First-principles data

According to HSE06, a $\mathrm{V_{S}}$ center in TlAlGeS$_{3}$ (space group P2$_{1}$/m, monoclinic) (reduced coordinates (0.64, 0.25, 0.4), position 2e) (remark: further charges may be stable) has an E(+2/+1) - E$_{VBM}$ of 0.30 eV, an E$_{CBM}$ - E(+2/+1) of 0.81 eV, an E(+1/0) - E$_{VBM}$ of 0.44 eV and an E$_{CBM}$ - E(+1/0) of 0.67 eV.
At the HSE06 level, S vacancy in marcasite FeS2 (space group Pnnm) shows an E(+2/+1) - E$_{VBM}$ of 0.61 eV, an E$_{CBM}$ - E(+2/+1) of 1.62 eV, an E(+1/0) - E$_{VBM}$ of 0.95 eV, an E$_{CBM}$ - E(+1/0) of 1.28 eV, an E(0/-1) - E$_{VBM}$ of 1.48 eV and an E$_{CBM}$ - E(0/-1) of 0.76 eV.
At the HSE06 level, vanadium replacing Ca in orthorhombic Ca$_{2}$Ge (multiplicity 4, Wyckoff letter c, fractional position 0.15, 0.25, 0.58) shows an E(+1/0) - E$_{VBM}$ of 0.03 eV, an E$_{CBM}$ - E(+1/0) of 0.71 eV, an E(0/-1) - E$_{VBM}$ of 0.67 eV and an E$_{CBM}$ - E(0/-1) of 0.07 eV.
At the r2SCAN+rVV10 with HSE06 band edges level, interstitial Ba in LiBaAs (space group P-6m2) (remark: further charges may be stable) shows an E(+2/+1) - E$_{VBM}$ of 0.73 eV, an E$_{CBM}$ - E(+2/+1) of 0.50 eV, an E(+1/0) - E$_{VBM}$ of 1.02 eV and an E$_{CBM}$ - E(+1/0) of 0.20 eV.
At the HSE06 level, a $\mathrm{V_{Sb}}$ center in Bi$_{3}$SbTe$_{6}$ (space group R-3m, rhombohedral) shows an E(+1/-3) - E$_{VBM}$ of 0.29 eV.
According to r2SCAN with HSE06 band edges, a $\mathrm{Nb_{Hf}}$ center in c-Hf$_{3}$N$_{4}$ has an E(+1/0) - E$_{VBM}$ of 1.91 eV and an E$_{CBM}$ - E(+1/0) of 0.04 eV.
At the HSE06 level, a $\mathrm{V_{Se}}$ center in RhSbSe (space group P2$_{1}$3, cubic) shows an E(+2/+1) - E$_{VBM}$ of 0.29 eV, an E$_{CBM}$ - E(+2/+1) of 0.90 eV, an E(+1/0) - E$_{VBM}$ of 0.36 eV and an E$_{CBM}$ - E(+1/0) of 0.83 eV.
At the HSE06 level, a $\mathrm{In_{Sn}}$ center in SrSn$_{3}$S$_{4}$ (space group Pm, monoclinic) (Wyckoff position 1b at (0.72, 0.5, 0.24)) (remark: further charges may be stable) shows an E(+1/-1) - E$_{VBM}$ of 0.15 eV and an E$_{CBM}$ - E(+1/-1) of 0.93 eV.
At the r2SCAN+rVV10 with HSE06 band edges level, a $\mathrm{In_{Se}}$ center in SrIn$_{2}$Se$_{4}$ (space group Fddd, orthorhombic) (32h position, fractional coordinates 0.02, 0.25, 0.59) shows an E(+2/+1) - E$_{VBM}$ of 0.49 eV and an E$_{CBM}$ - E(+2/+1) of 2.06 eV.
At the HSE06 level, the ($\mathrm{H_{i}}$–$\mathrm{N_{O}}$) defect complex in rhombohedral LaAlO$_{3}$ shows an E(+5/+4) - E$_{VBM}$ of 0.35 eV, an E$_{CBM}$ - E(+5/+4) of 5.12 eV, an E(0/-2) - E$_{VBM}$ of 5.12 eV and an E$_{CBM}$ - E(0/-2) of 0.34 eV.
According to DD-RSH-CAM, As vacancy in PtAs2 (space group Pa-3) has an E(0/-1) - E$_{VBM}$ of 0.25 eV and an E$_{CBM}$ - E(0/-1) of 0.13 eV.
According to r2SCAN with HSE06 band edges, a $\mathrm{V_{O}}$ center in Sm$_{2}$CoScO$_{6}$ (space group P2$_{1}$/c, monoclinic) (reduced coordinates (0.33, 0.03, 0.24), position 4e) (remark: further charges may be stable; 4f levels left out) has an E(+2/+1) - E$_{VBM}$ of 1.99 eV and an E$_{CBM}$ - E(+2/+1) of 2.31 eV.
At the r2SCAN with HSE06 band edges level, a $\mathrm{Ti_{Ta}}$ center in Li$_{5}$TaO$_{5}$ (space group C2/m, monoclinic) shows an E(+1/0) - E$_{VBM}$ of 0.99 eV and an E$_{CBM}$ - E(-1/-2) of 0.03 eV.
At the HSE06 level, a $\mathrm{Br_{Te}}$ center in marcasite-type RuTe$_{2}$ (space group Pnnm, orthorhombic) shows an E(+1/0) - E$_{VBM}$ of 0.29 eV, an E$_{CBM}$ - E(+1/0) of 0.78 eV, an E(0/-1) - E$_{VBM}$ of 0.72 eV and an E$_{CBM}$ - E(0/-1) of 0.36 eV.
At the r2SCAN with HSE06 band edges level, a $\mathrm{Nb_{Ti}}$ center in Mg$_{6}$TiO$_{8}$ (space group Fm-3m, cubic) (remark: further charges may be stable) shows an E(+1/0) - E$_{VBM}$ of 4.53 eV and an E$_{CBM}$ - E(+1/0) of 0.94 eV.
At the HSE06 level, a $\mathrm{V_{P}}$ center in CdP$_{4}$ (space group P2$_{1}$/c, monoclinic) (reduced coordinates (0.4, 0.6, 0.1), position 4e) (remark: further charges may be stable) shows an E(+1/-1) - E$_{VBM}$ of 0.08 eV and an E$_{CBM}$ - E(+1/-1) of 0.95 eV.
According to HSE06, interstitial As in In4As3P (space group Pmm2) (remark: further charges may be stable) has an E(+3/+1) - E$_{VBM}$ of 0.09 eV and an E$_{CBM}$ - E(+3/+1) of 0.54 eV.
At the HSE06 level, Te vacancy in SrTeSe3 (space group Pnma) shows an E(+2/0) - E$_{VBM}$ of 0.13 eV and an E$_{CBM}$ - E(+2/0) of 0.21 eV.
At the HSE06 level, interstitial H in BaGaAlTe4 (space group P4/nbm) shows an E(+1/-1) - E$_{VBM}$ of 1.44 eV and an E$_{CBM}$ - E(+1/-1) of 0.23 eV.
At the r2SCAN+rVV10 with HSE06 band edges level, a $\mathrm{Mg_{Cu}}$ center in AgCu$_{2}$NbSe$_{4}$ (space group P-42m, tetragonal) (remark: further charges may be stable) shows an E(0/-1) - E$_{VBM}$ of 1.89 eV and an E$_{CBM}$ - E(0/-1) of 0.13 eV.
At the DD-RSH-CAM level, a $\mathrm{C_{Sb}}$ center in Hf$_{2}$ZrPt$_{4}$Sb$_{4}$ (space group I-42m, tetragonal) (reduced coordinates (0, 0, 0.27), position 4e) shows an E(+1/0) - E$_{VBM}$ of 0.23 eV, an E$_{CBM}$ - E(+1/0) of 1.06 eV, an E(0/-1) - E$_{VBM}$ of 0.58 eV and an E$_{CBM}$ - E(0/-1) of 0.71 eV.
At the HSE06 level, a $\mathrm{F_{O}}$ center in wurtzite ZnO (remark: further charges may be stable) shows an E(+1/0) - E$_{VBM}$ of 2.49 eV.
According to r2SCAN with HSE06 band edges, a $\mathrm{Cl_{S}}$ center in Y$_{4}$N$_{2}$S$_{3}$ (space group Pnnm, orthorhombic) (4g (0.3, 0.8, 0)) (remark: further charges may be stable) has an E(+1/0) - E$_{VBM}$ of 2.08 eV.
At the DD-RSH-CAM level, V on Bi's site in rhombohedral AgBiSe2 (space group R-3m) shows an E(0/-1) - E$_{VBM}$ of 0.11 eV and an E$_{CBM}$ - E(0/-1) of 0.56 eV.
At the PBE0 level, the ($\mathrm{V_{O}}$–$\mathrm{V_{O}}$) defect complex in monoclinic Ga$_{2}$O$_{3}$ shows an E(+2/0) - E$_{VBM}$ of 3.32 eV.
According to r2SCAN with HSE06 band edges, a $\mathrm{Mn_{Hf}}$ center in BaHf$_{2}$O$_{5}$ (space group C2/m, monoclinic) (Wyckoff position 4i (0.46, 0, 0.29)) (remark: further charges may be stable) has an E(-1/-2) - E$_{VBM}$ of 3.37 eV and an E$_{CBM}$ - E(-1/-2) of 1.74 eV.
According to HSE06, a F substitutional on O in WCoLa3O6S3 (space group No. 176) (remark: further charges may be stable) has an E(+1/0) - E$_{VBM}$ of 1.14 eV and an E$_{CBM}$ - E(+1/0) of 0.83 eV.
At the HSE06 level, Si vacancy in SrGa2Si2O8 (space group P21/c) (site 4e at 0.45 0.7 0.06) (remark: further charges may be stable) shows an E(+2/+1) - E$_{VBM}$ of 0.93 eV.
At the HSE06 level, a $\mathrm{Cr_{Ge}}$ center in zinc blende GeSi shows an E(0/-1) - E$_{VBM}$ of 0.59 eV and an E$_{CBM}$ - E(0/-1) of 0.51 eV.
According to HSE06, a $\mathrm{Fe_{Hf}}$ center in a-Hf$_{33.33}$O$_{66.67}$ (⟨…⟩ over sites) (remark: this method failed its lab check; a learned potential made the glass) has an E(0/-1) - E$_{VBM}$ of 1.29 eV, an E$_{CBM}$ - E(0/-1) of 4.32 eV, an E(-1/-2) - E$_{VBM}$ of 3.43 eV and an E$_{CBM}$ - E(-1/-2) of 2.18 eV.
According to HSE06, Nd substituting for Ge in ordered GeTe0.5Se0.5 (space group R3m, rhombohedral) (on the 3a site, fractional coordinates 0, 0, 0.17) (remark: 4f levels left out) has an E(+1/-1) - E$_{VBM}$ of 0.12 eV, an E$_{CBM}$ - E(+1/-1) of 0.34 eV, an E(-1/-3) - E$_{VBM}$ of 0.27 eV and an E$_{CBM}$ - E(-1/-3) of 0.18 eV.
According to HSE06, a $\mathrm{S_{i}}$ center in Cd$_{5}$OS$_{4}$ (space group I-4m2, tetragonal) has an E(+2/+1) - E$_{VBM}$ of 0.53 eV, an E$_{CBM}$ - E(+2/+1) of 1.21 eV, an E(+1/0) - E$_{VBM}$ of 1.00 eV and an E$_{CBM}$ - E(+1/0) of 0.74 eV.